First-principles data

Compound & Symmetry & Case & Theory & Workfunction [eV] \\
\hline
Mo2GaC & - & (10-10) film, about 8 Å thick, with Al for the outermost Ga & HISS & 4.22 \\
CuPt(110) slab & Pmc2$_{1}$ & thickness t = 11.4 Å & r²SCAN & 5.03 \\
Ir$_{8}$Pd(001) slab & I4/mmm & thickness t = 3.8 Å & GGA-PBEsol & 5.76 \\
AuHf$_{4}$Ir(110) slab & P4/mmm & thickness t = 6.8 Å & MS1 & 3.83 \\
BaAg3Sb2 & C2/m & (110) surface, 13.2 Å film & r2SCAN+SOC & 3.44 \\
AlNiPdTi(110) slab & F$\bar{4}$3m & thickness t = 12.8 Å & rev-vdW-DF2 & 4.50 \\
CoFe$_{4}$NiPd$_{2}$(110) slab & P4mm & thickness t = 5.6 Å & GGA-PBEsol & 4.76 \\
Zr2AuZn & P4/mmm & (110) surface, 4.4 Å film & GGA-PBEsol & 3.89 \\
GePt$_{4}$Y & - & film with its surfaces parallel to the (001) planes, ≈14-Å-thick layer, indices in the ordered crystal's lattice basis & WC & 3.56 \\
Al$_{3}$Zn$_{4}$(0001) slab & P6$_{3}$/m & thickness t = 9.2 Å & HSE & 3.85 \\
WCrB2 & I41md & (110) surface, 6.4 Å film & HSE & 4.86 \\
CuSiY(11$\bar{2}$0) slab & P6$_{3}$/mmc & thickness t = 8.2 Å & GGA-PBEsol & 3.80 \\